Within PET-OMat-S+D3(BJ) (machine-learned potential), Mg3Se2Te (I-4m2) is found to have a formation energy of -1.07 eV/atom.